a-HfO$_2$ (6.7 OH/nm²), reaction [C4H9S]* + Y(MeCp)3 → MeCp* + [C4H9S]Y(MeCp)2 (Y(MeCp)3 = tris(methylcyclopentadienyl)yttrium) at a full inhibitor layer of butanethiol (bound by BuSH + OH* → C4H9S* + H2O; 3.3 per nm²), 1.19 nm² cell, gas at 10 Pa | transition-state theory on optB88-vdW//r2SCAN+rVV10 (remark: not checked against measurements; crowded by its periodic images; from a constrained structure, not a true saddle; one patch of a glass that a learned potential made; with estimated vibrations) | Arrhenius activation energy E$_a$ with the adsorbed state as initial state, T = 250 °C: 1.33 eV | log10(k/s⁻¹) from the adsorbed state at 250 °C: -1.7
clean Cu(111) surface, reaction [C4H9S]* + Ru(PhEt)(Et-chd) → [C4H9S]Ru(PhEt)* + Et-chd (Ru(PhEt)(Et-chd) = (1-ethyl-1,4-cyclohexadiene)(ethylbenzene)ruthenium) at a full inhibitor layer of butanethiol (bound by BuSH → C4H9S* + ½ H2; 6.1 per nm²), less one molecule per cell,, 1.48 nm² cell, gas at 10 Pa | transition-state theory on rev-vdW-DF2//r2SCAN+rVV10 (remark: not checked against measurements; from a constrained structure, not a true saddle; its electronic state is in doubt; with estimated vibrations) | Arrhenius activation energy E$_a$ with the adsorbed state as initial state, T = 250 °C: 4.14 eV | log10(k/s⁻¹) from the adsorbed state at 250 °C: -24.0 | log10 of the reactive uptake coefficient at 250 °C: -38.4
methylated amorphous SiO2 (a model of SiOCH), with 2.8 Si-CH3 and 1.4 OH per nm², reaction OH* + PhPO3H2 → C6H6O3P* + H2O (PhPO3H2 = phenylphosphonic acid), 1.45 nm² cell, gas at 10 Pa | transition-state theory on rev-vdW-DF2//r2SCAN+rVV10 (remark: this method missed its lab check on sticking probabilities; a higher saddle may lie on the way; one patch of a glass that a learned potential made; the slab may have a lower form) | Arrhenius activation energy E$_a$ with the adsorbed state as initial state, T = 250 °C: 0.97 eV | log10(k/s⁻¹) from the adsorbed state at 250 °C: 3.0 | log10 k$_r$ (reverse reaction, k$_r$ in s⁻¹) at 250 °C: 7.4 | log10 of the reactive uptake coefficient at 250 °C: -4.4
bare W(110), reaction Hf(OiPr)4 → Hf(OiPr)3* + OiPr* (Hf(OiPr)4 = tetraisopropoxohafnium) at a full inhibitor layer of aniline (bound by aniline → C6H6N* + ½ H2; 2.7 per nm²), less one molecule per cell,, 1.48 nm² cell, gas at 10 Pa | transition-state theory on rev-vdW-DF2//r2SCAN+rVV10 (remark: not checked against measurements; a lower path may exist; an unconfirmed saddle; with estimated vibrations) | Arrhenius activation energy E$_a$ with the adsorbed state as initial state, T = 250 °C: 0.14 eV | log10(k/s⁻¹) from the adsorbed state at 250 °C: 11.7 | log10 k$_r$ (reverse reaction, k$_r$ in s⁻¹) at 250 °C: 12.5 | log₁₀ of the forward reaction rate per surface site (s⁻¹) at 250 °C, back reaction ignored: 3.0